Calculated properties

We ran DFT (r2SCAN) on Ra4Pb3Sn in #25 and found that its enthalpy of formation is -0.7 eV atom⁻¹.